Calculations on a surface Ni atom (bonded to 4 Si, and to 2 C of the adsorbate; 0.2 Å above the adsorbate-free surface's top heavy atom) beside adsorbed MgCp2 (with a ligand detached from its metal) on clean NiSi(010) surface (indexed in Pnma with b as the shortest axis) (coverage = 0.89/nm2) with RPBE ΔSCF on r2SCAN+rVV10 geometries (remark: its lab check passed, but had no case like this; the thin slab distorts; the surface is metastable, as it has a lower form; partly dissociated, with a bond stretched by over 18%; at best metastable, as a reacted form is lower) yield a core-level Ni 2p3/2 binding-energy shift (relative to the substrate's own line) of -0.67 eV.